zinc gallium titanium nitride ZnGaTiN₃ (space group Cc, monoclinic); DD-RSH-CAM with spin-orbit coupling; computed excess of the least direct gap over the band gap by DD-RSH-CAM: 0.10 eV